Simulation summary

- Pt3Au2Cu (C2/m), (100) surface, 17.3 Å film: BLYP (remark: doubtful: it includes the strain energy of another functional's geometry) γ_surf 1.04 J/m²
- GeS2 (Fdd2): DFT-PBE calculated band gap 2.26 eV; vs expt.: GeS2 (phase not stated): band gap = 3.4 eV